First-principles data

Crystal	Space group	System	Functional	Remark	Result
gas-phase EI fragmentation RhHCl + e⁻ → [RhH]⁺ + Cl + 2e⁻	-	-	r2SCAN-D4//ωB97X-D3(BJ)	not checked against measurements	thermochemical threshold energy at 0 K 11.99 eV
α-cristobalite SiO$_2$(101) with 4.9 Q³ silanols/nm²	-	C atom (in C4H13N2OSn; bonded to 3 H and N; one of 4 alike) of the adsorbed product of the step O-Sn(NMe2)3* + H2O → O-Sn(NMe2)2(OH)* + HNMe2 (earlier: Sn(NMe2)4 binds at O-H and loses NMe2 as HNMe2), θ = 0.61 nm⁻²	r2SCAN ΔSCF on r2SCAN+rVV10 geometries	not checked against measurements; the product may have lower forms	core-level C 1s binding-energy shift (relative to C bonded to 3 H and N in gaseous Sn(NMe2)4) 0.26 eV; initial-state part of the C 1s shift (relative to C bonded to 3 H and N in gaseous Sn(NMe2)4) 0.85 eV; final-state (screening) part of the C 1s shift (relative to C bonded to 3 H and N in gaseous Sn(NMe2)4) -0.59 eV
CH$_3$CH$_2$CH$_3$(ads) → CH$_3$CH$_2$CH$_2$(ads) + H(ads) on hexagonal MoSi$_2$(10-11) (Si termination)	-	-	optB88-vdW//rev-vdW-DF2	the same calculation in rev-vdW-DF2 missed its lab check	activation barrier from the adsorbed reactant 1.54 eV; energy of the transition state relative to the gas-phase reactant 1.13 eV
dipalladium silicide (Pd$_2$Si)	P-62m	0.2 at% Si above stoichiometry	RPBE + transition-state theory with r2SCAN vibrations	the same calculation in r2SCAN missed its lab check on diffusion in compounds; the crystal distorts easily, so it may depend on the cell; a lower path may exist	Arrhenius activation energy at 300 °C of the net-transport (not tracer) diffusivity of whole formula units (along c) 1.30 eV